| formula | space group | system | functional | result |
|---|---|---|---|---|
| Pt2STe | R3m, rhombohedral | 2D sheet, 1 layer | PBE+D3(BJ) | mean nearest-neighbour (NN) spacing 2.465 angstrom; thickness between the outermost atoms 3.905 angstrom; cell parameter a 3.758 angstrom |
| W2Co2BAs(100) | Pmn21, orthorhombic | 5.1 Å film | DFT (PBEsol) | mean nearest-neighbour (NN) spacing 2.157 angstrom; slab thickness between the outermost nuclei 4.219 angstrom; shortest interatomic distance 1.974 angstrom |